Computed values

Q: What does PET-OMat-S (machine-learned potential) give for MoAlCu$_4$ intermetallic (C2, #5)?
A: The shear modulus (Hill average) is 39.43 GPa, the Young's modulus (Hill average) is 108.5 GPa, the highest zone-centre vibration of the computed cell is 326.7 cm⁻¹, the energy of mixing from MoAl5 and MoCu5 in the R32 structure is -43.88 meV/atom, the Poisson's ratio (Hill average) is 0.376 and the longitudinal speed of sound in a polycrystal is 4.994 km/s.

Task: estimate the PBEsol+SOC result for the (1 0 0) surface of MoNi$_8$ intermetallic (I4/mmm, #139) (3.7 Å thin film).
Answer: work function 4.8 eV

Task: estimate the DFT-PBEsol result for the (0 0 1) surface of ZrBi intermetallic (P4/nmm, #129) (18.8 Å thin film).
Answer: surface energy 0.3 J/m²

Task: estimate the DFT (LDA) result for Cd1 N2 Si1 (Pna2$_1$, #33) (remark: doubtful: it includes the strain energy of another functional's geometry).
Answer: energy of formation -0.9 eV per atom

Task: estimate the DFT (r2SCAN) result for the (0 0 1) surface of scandium germanide ScGe$_3$ (Cmcm, #63) (7.6 Å thin film).
Answer: work function 4.4 eV

Q: What does DFT (r2SCAN) give for the cadmium mercury telluride CdHg$_5$Te$_6$ (P1, #1)?
A: The lattice constant a is 4.648 Å, the lattice constant b is 8.053 Å and the lattice constant c is 12.29 Å.

Task: estimate the PET-OMat-S (machine-learned potential) result for a neutral Al vacancy (site 1 of 4) in In2Al4P5Sb (P3m1) (36-atom cell, from the pure elements).
Answer: defect formation energy 1.6 eV

Task: estimate the r2SCAN+D3(BJ) result for a CrB-type YGe(1 1 0) slab (3.9 Å thin film).
Answer: work function 2.6 eV

Task: estimate the PET-OMat-S (machine-learned potential) result for SrMgAgAl$_2$ intermetallic (Imm2, #44).
Answer: energy of formation -0.2 eV per atom

Task: estimate the DFT-PBEsol result for a Cl1 O3 Se1 Sm1(0 1 0) slab (Pnma, #62) (7.1 Å thin film).
Answer: surface energy 0.3 J/m²

Q: What does DFT (r2SCAN) give for Ga5 N4 P1 (R3m, #160)?
A: The density of states within about 0.4 eV of the Fermi level is 0.046 states/eV per atom.

Q: What does hybrid DFT (HSE06) give for the (11-20) surface of lead cadmium tin selenide Pb$_2$CdSnSe$_4$ (R3m, #160) (8.4 Å thin film)?
A: The computed band gap is 1.6 eV.